Computed values

crystal & case & theory & remark & result \\
\hline
otherwise H-terminated diamond (111) surface & reaction C2H4(g) → C2H4* (addition to dangling bonds; one C atom bonds to the bare site) at a bare C atom, neighbouring C atom carrying H, lateral cell area 0.88 nm² & ωB97M-V//r²SCAN+rVV10 & r2SCAN+rVV10 missed its lab check on barriers; a barrierless path may exist & ΔE‡ (from the adsorbed state) 0.39 eV; E_TS − E(separated reactants) 0.16 eV; E_a,rev 0.84 eV; energetic span δE, max(E_j − E_i) with state j after state i 0.39 eV \\
amorphous TiO2 & reaction Ti-O + HF → Ti-F + H-O of one molecule with one Ti-O bond, at one 1.79 Å bond picked for a low product, with the attacked Ti bonded to 5 O, and the leaving O to 2 Ti at an angle of 138° to the bond & PBE0-D3(BJ) on r²SCAN+rVV10 geometries & not checked against measurements; a learned potential made the glass; other bonds change too; the search is unsure in glasses with a metal & energy of the unreacted molecule adjacent to the bond vs. the isolated molecule and guest-free glass -0.21 eV \\
β-Si3N4 & boron-carbon pair (B_Si–C_N), charge q = +2, host site N (CN 3, d(N–Si) = 1.73 Å) & DFT (r2SCAN) & such values missed their lab check & defect-induced change in the 2p binding energy of one silicon atom 2.8 Å from the center of the defect (initial-state model, relative to the perfect crystal) 1.90 eV; initial-state N 1s BE shift vs. pristine bulk (one atom at 3.2 Å from the defect center, lower-valued of 2 distinct environments there) 0.83 eV; initial-state ΔE_B(N 1s) w.r.t. perfect crystal (one atom at r = 3.2 Å from defect center, higher-valued of 2 site types at this r) 1.69 eV; defect-induced change in the 2p binding energy of one silicon atom 3.3 Å from the center of the defect (initial-state model, relative to the perfect crystal) 0.91 eV; initial-state Si 2p BE shift vs. pristine bulk (one atom at 3.5 Å from the defect center, lower-valued of 2 distinct environments there) 0.74 eV; initial-state ΔE_B(Si 2p) w.r.t. perfect crystal (one atom at r = 3.5 Å from defect center, higher-valued of 2 site types at this r) 1.28 eV \\
O vacancy near the interface of a HfO2 and SiO2 bilayer on Si(001), HfO2 outermost & 1.6 Å into the amorphous SiO2 from interface 2, the first interface of SiO2 with HfO2, at a site bonded to 2 Si & hybrid DFT (HSE06) & one site in one model; shallow levels aren't counted & charge state of lowest formation energy over the whole Si band gap 0.00 e \\
*RuO2 → *RuO + *O on CO*-precovered Ru(0001), 3.9 CO* nm⁻² & periodic surface cell of 1.02 square nanometres & harmonic transition-state theory on optB88-vdW//rev-vdW-DF2 & the same calculation in rev-vdW-DF2 missed its lab check on clean surfaces' barriers & log10 of the forward rate constant in s⁻¹ at 200 °C 7.3; log10 of the forward rate constant in s⁻¹ at 300 °C 8.3; log10 of the forward rate constant in s⁻¹ at 400 °C 8.9; 300 °C reverse rate constant per site at unit coverages, log10(k/s⁻¹) 4.9 \\
bare Cu(111) & reaction iPrOH → C3H7O* + H* (by C-H scission; iPrOH = isopropanol), 0.88 nm² cell & optB88-vdW//r²SCAN+rVV10 & not checked against measurements & annealed-surface reaction energy, separated reactants to adsorbed products 0.45 eV \\
V_O near the a-Al2O3/a-InGa3Zn2O8 interface & 1.2 Å into the amorphous Al2O3 from interface 1, total charge 0, reaction: the O vacancy + H2 → 2 H on its cations & RPBE & one path at one site in one model; the products have a lower arrangement; not checked against measurements & E_a,rev 0.67 eV; reaction energy -0.08 eV \\
asymmetric 43.1° grain boundary (3 -15 5)/(13 -9 3) (Σ37) in CsCl-type NiAl & - & DFT (PBEsol) & not checked against measurements & γ_GB 1.27 J m-2 \\
HCO* → CO* + H* on the Al-terminated Al3Ti(110) surface & - & harmonic transition-state theory on RPBE//rev-vdW-DF2 & - & log10 of the forward rate constant in s⁻¹ at 200 °C 10.6; log10 of the forward rate constant in s⁻¹ at 300 °C 11.2; log10 of the forward rate constant in s⁻¹ at 400 °C 11.7; 300 °C reverse rate constant per site at unit coverages, log10(k/s⁻¹) 8.3 \\
an interstitial N2 molecule in amorphous In-Ga oxide (In:Ga = 3:1) & at a site beside a void where it rests at charge 0 as an N2 molecule, with N bonded to In at 2.40 Å, and N bonded to no metal, Fermi level at the conduction band minimum, against N2 gas & HSE06 (relaxed in HSE06) & a learned potential made the glass; not checked against measurements; without dispersion; one site in one model; includes a lasting rearrangement of the glass & formation energy of the defect in the 0 charge state 1.85 eV \\
low-density amorphous InGaZnO4 (5.24 g/cm³) & O atom (bonded to 2 Ga and 1 Zn at 1.88 to 2.00 Å), defect-free, melt-quenched sample 3 & DFT (r2SCAN) & such values missed their lab check; a learned potential made the glass & C_Q(¹⁷O) 5.35 MHz; electric-field-gradient (EFG) asymmetry η 0.10 \\
hydroxylated m-HfO2(-111) (2.3 terminal OH and 2.3 μ-OH per nm²) & band of the bend of OH bonded to two Hf (the higher in wavenumber of 2 such; 2 modes per cell) at the reacting site before the step O-H* + WF6 → O-WF5* + HF, slab model with a cell area of 1.3 nm² & r²SCAN+rVV10 & such values missed their lab check in r2SCAN+rVV10 & ω_harm (lowest mode of the band) 1081 cm-1; highest harmonic frequency in the band 1089 cm-1 \\